1. a single Ru adatom at an A step (with a square microfacet) of Mg(0001): r2SCAN+rVV10 (remark: the adatom is metastable, as it's lower once it enters or rearranges the surface) closest Mg contact distance at the base of the step 2.51 Å, magnitude of the Hirshfeld spin moment at the step's foot 0.97 Bohr magnetons